First-principles data

compound  space group  functional  remark  frequency of the lowest Γ-point optical mode (negative values denote imaginary frequencies) [cm-1]
Rh3Cu  P-6m2  PET-MAD-S 1.6 (machine-learned potential)  -  88.02
Mn3FeNi2  P4/mmm  r2SCAN  doubtful: it relaxed to a cell whose proportions differ from the given one's by over 8%  143.3
LaHfAu2Ga2  P-6m2  PBEsol  -  74.70
MnVSb2O8  Cmmm  PBEsol  -  126.0